Computed values

We ran r2SCAN meta-GGA on Hf substituting for Nb (site 1 of 2) in TiNb3Mo4 in Pmmm (8.33% Hf) and found that its density of states within about 0.4 eV of the Fermi level is 0.985 states/eV per atom.
We ran OFR2 on a Sr4PbS5(110) slab in I4/m, no. 87 (13.3 Å thick) and found that its electron affinity is 1.36 eV.
When a Ta substitutional on Hf (Ta_Hf) in HfMn4In in F-43m, no. 216 (1 out of 4) is calculated with optPBE-vdW, the density of states within about 0.4 eV of the Fermi level is 1.507 states/eV per atom, the spin polarisation near the Fermi level is -4.41 %, the net spin moment of the cell is 32.64 μB and the largest spin moment on one atom is 2.339 μB.
We ran MACE-MPA-0 (machine-learned potential) on Co substituting for Si in β-ZrSi in Cmcm (1 in 12) and found that its substitution energy is 0.91 eV.
When Sr2MgIn2 in P4/mbm is calculated with r2SCAN meta-GGA, the energy of formation is -0.39 eV per atom.
When CoPt4Ni4 in I4/mmm, no. 139 is calculated with DFT (PBEsol), the elastic constant C13 is 195.1 GPa, the elastic constant C33 is 315.6 GPa, the elastic constant C44 is 127.5 GPa, the largest spin moment on one atom is 1.821 μB, the Poisson's ratio (Hill average) is 0.326 and the longitudinal speed of sound in a polycrystal is 4.870 km/s.
When a Be substitutional on Si (Be_Si) in eta-Fe5Si3 (1 out of 12) is calculated with r2SCAN meta-GGA (remark: doubtful: the reference from which the result counts may be unsound), the substitution energy is 0.39 eV.
When the (110) surface of TaWMoSi6 in I4mm (4.5 Å film) is calculated with DFT (PBEsol), the surface energy is 2.38 J/m².
When ZrAl2Si in I4/mmm, no. 139 is calculated with PET-OMat-S (machine-learned potential) (remark: without LO-TO splitting), the top optical phonon is 318 cm⁻¹.
When a Ca2RuH6(111) slab in Fm-3m, no. 225 (12.3 Å thick) is calculated with HSE12s, the calculated smallest direct gap is 4.120 eV.
When an As substitutional on S (As_S) (next to 1 Mg and 3 Mn) in Mg2CrMn3S8 in R-3m, no. 166 (1 out of 16) is calculated with r²SCAN+rVV10, the density of states within about 0.4 eV of the Fermi level is 0.286 states/eV per atom, the spin polarisation near the Fermi level is 99.81 %, the net spin moment of the cell is 29 μB and the largest spin moment on one atom is 3.988 μB.
We ran HSE06 hybrid DFT on a Bi substitutional on Nb (Bi_Nb) in NbAu2 in P6/mmm, no. 191 (1 out of 9) (remark: doubtful) and found that its substitution energy is 1.95 eV.
We ran PET-MAD-S 1.6 (machine-learned potential) on Hf3Ti3GeSi2 in P-62m, no. 189 (remark: without LO-TO splitting) and found that its top optical phonon is 343 cm⁻¹.
We ran r2SCAN meta-GGA on a Pt substitutional on Al (Pt_Al) in silver aluminum sulfide (AgAlS2) in P3m1, no. 156 (1 out of 9) and found that its substitution energy is 2.84 eV.
We ran DFT (PBEsol) on Fe7Ni in I4/mmm, no. 139 and found that its density of states within about 0.4 eV of the Fermi level is 1.079 states/eV per atom, its spin polarisation near the Fermi level is -5.81 % and its largest spin moment on one atom is 2.465 μB.
When a Ti3Ir2Zn3(10-10) slab in P-62m, no. 189 (18.1 Å thick) is calculated with DFT (PBEsol), the density of states within about 0.2 eV of the Fermi level is 0.736 states/eV per atom.